Simulation summary

Compound; Space group; Method; Remark; Energy of mixing ΔE_mix (reference states: MgSb2 and MgAs2, both in space group Cmce) [meV per atom]
MgSbAs; Cmc21; SOGGA; doubtful: it includes the strain energy of another functional's geometry; 14.41